MnPO₄ [No. 62] by r²SCAN+U and HSE06 => static dielectric constant 8.6
AgVF6 [P42/mcm], electrons by r²SCAN with spin–orbit coupling (remark: The undoped crystal's own electrons and holes change the coefficient by 10 μV/K or more up to 10¹⁹ per cm³ at 900 K, and the second set's often at heavier doping and lower temperature too. Those values, of which some even have their sign reversed, hang on the gap, and on giving electrons and holes the same relaxation time. r2SCAN usually makes a gap too narrow. HSE06 gives these bands a gap of 2.40 eV; The electrons are so heavy that they may hop rather than move in bands, which the calculation assumes) => thermoelectric power (TEP) at 900 K with doping of 1e+18 per cubic centimetre 472 μV/K, thermoelectric power (TEP) at 900 K with doping of 1e+19 per cubic centimetre -288 μV/K, thermoelectric power (TEP) at 900 K with doping of 1e+20 per cubic centimetre -519 μV/K, thermoelectric power (TEP) at 900 K with doping of 1e+21 per cubic centimetre -326 μV/K